Simulation summary

[DD-PBE0 on HSE06 geometries] 4H-SiC in P63mc, B on C's site next to interstitial O, 4H polytype, charge +2, spin 1/2, on the quasi-cubic site of C, about Cs symmetry, nucleus: C with 4 Si at 1.85 to 1.90 Å, 2.87 Å from the atom with the most spin, mean of 2 alike: ¹³C isotropic hyperfine parameter a_iso = 4.44 MHz, b(¹³C) (where A∥ = a + 2b) = 4.97 MHz, spin-up minus spin-down electron count in the atom's Voronoi cell = 0.042 electrons